[DFT-r2SCAN] (10-10)-oriented hexagonal Au6BaSr2 surface (No. 191), 14.2 Å slab: average nearest-neighbor distance = 2.956 angstrom, extent of the slab's atomic coordinates along the surface normal = 12.07 angstrom, smallest interatomic separation = 2.734 angstrom
[DFT-HSE06] orthorhombic C2HfSi (No. 26), neutral Si-on-Hf antisite, simulation box of 32 atoms: average outward relaxation of the first-neighbor shell around the defect = -0.194 angstrom, largest atomic shift in the host crystal = 0.243 angstrom
[DFT-HSE06] (100)-oriented monoclinic GaLa4Sb surface (No. 15), 8.2 Å slab: work function Φ = 2.59 eV
[r²SCAN+D3(BJ)-ATM] Zr5C4N (Immm), (010) surface, 9.3 Å film: surface energy per unit area = 1.91 J m-2
[r²SCAN-L] orthorhombic Ru2TaTi (No. 65), neutral Ru vacancy (8-fold site), simulation box of 24 atoms: electronic DOS in a window of about ±0.4 eV centered on the Fermi energy = 0.706 states/eV per atom
[r²SCAN+SOC] Pt5AlSi (P4/mmm), Ga substituting for Al, 1 in 4: energy of substitution = 1.15 eV
[DFT (LDA)] orthorhombic AsGa2N (No. 26): electronic DOS in a window of about ±0.4 eV centered on the Fermi energy = 0.054 states/eV per atom
[DFT-PBEsol] MgRu2Al3 (P4/mmm), (110) surface, 8.7 Å film: work function Φ = 4.46 eV
[BEEF-vdW] trigonal Co12Nb2TaW (No. 156), Hf incorporated on the Nb sublattice (site 1 of 2), substituted fraction x = 1/6: electronic DOS in a window of about ±0.4 eV centered on the Fermi energy = 1.027 states/eV per atom
[DFT-HSE06] Rb5CuSb2 (R-3m): Voigt–Reuss–Hill shear modulus = 4.92 GPa, modulus of elasticity (Hill average) = 13.36 GPa, elastic stiffness constant C11 = 28.55 GPa, elastic stiffness constant C12 = 12.91 GPa, elastic stiffness constant C13 = 4.62 GPa, elastic stiffness constant C33 = 38.64 GPa
[HISS] (11-20)-oriented rhombohedral ordered GeHf0.5Ti0.5O3 surface (No. 160), 11.2 Å slab: calculated E_g^dir = 2.728 eV
[DFT-r2SCAN] NiAgCu2Al6 (P3m1), Fe substituting for Ni, 1 in 4: lattice parameter along the a axis = 4.152 angstrom, c = 10.02 angstrom, avg. dopant–NN distance (11 neighbors) = 2.578 angstrom, atomic volume change ΔΩ/Ω_0 = -0.057 %